DFT results

## orthorhombic ordered InAs₀.₈Sb₀.₂ (Imm2, #44), (100)-oriented surface, film 8.7 angstroms in thickness
HSE06 results
electron affinity (EA): 3.81 eV

## trigonal Pb₄Cd₂Se₅Te (P3̄m1, #164), (101̄0)-oriented surface, film 7.4 angstroms in thickness
HSE06 results
electron affinity (EA): 3.77 eV

## rhombohedral SnGe₄Se₄Te (R3m, #160), (112̄0)-oriented surface, film 6.0 angstroms in thickness
HISS results
electron affinity (EA): 4.15 eV

## geikielite (MgTiO3) (R-3), (10-11) surface, 16.7 Å film
LDA results
electron affinity (EA): 3.14 eV

## monoclinic ScBiSe₃ (P2₁/m, #11), (010)-oriented surface, film 3.9 angstroms in thickness
PBEsol results
electron affinity (EA): 3.88 eV

## trigonal RbLiPdF₆ (P312, #149), (112̄0)-oriented surface, film 7.9 angstroms in thickness
r2SCAN results
electron affinity (EA): 7.48 eV

## Ba₂InPbP, (010)-cut slab, around 10 Å in thickness, indices relative to the ordered structure's axes
HSEsol results
remark: doubtful: this k-mesh is coarse for a metal
electron affinity (EA): 3.03 eV

## orthorhombic Sr₃SeTe₂ (Immm, #71), (001)-oriented surface, film 6.9 angstroms in thickness
mBEEF results
electron affinity (EA): 2.74 eV

## rhombohedral HgZn₂S₂Se (R3m, #160), (112̄0)-oriented surface, film 3.9 angstroms in thickness
vdW-DF3-opt1 results
electron affinity (EA): 3.96 eV

## orthorhombic TlO₄Br (Pnma, #62), (001)-oriented surface, film 7.6 angstroms in thickness
sX-LDA results
electron affinity (EA): 3.75 eV

## HgZn2SSe2 (I-4m2), (100) surface, 4.0 Å film
TASK results
electron affinity (EA): 2.93 eV

## ordered Sc₀.₂In₀.₈N, (100)-cut slab, thickness ≈ 7 Å, indexed as {310} in the underlying cubic cell, Y substituted for the outermost In
r2SCAN results
electron affinity (EA): 2.81 eV

## FrYO2 (P63/mmc), (11-20) surface, 8.9 Å film
r2SCAN results
electron affinity (EA): 0.79 eV

## cubic ZnO₂ (Pa3̄, #205), (001)-oriented surface, film 4.9 angstroms in thickness
HSE12 results
electron affinity (EA): 2.12 eV

## monoclinic Fr₂Zn₂Te₃ (C2/m, #12), (010)-oriented surface, film 6.7 angstroms in thickness
HSE06 results
remark: doubtful: the cell's symmetry or starting geometry may have kept it from a lower structure
electron affinity (EA): 2.26 eV

## rhombohedral Cd₅SSe₃Te (R3m, #160), (112̄0)-oriented surface, film 8.6 angstroms in thickness
r2SCAN results
electron affinity (EA): 4.12 eV